Be2Zn3Se5 (R3m), (11-20)-oriented surface, 3.8-Å-thick slab / sX-LDA / calculated VBM–CBM gap 3.64 eV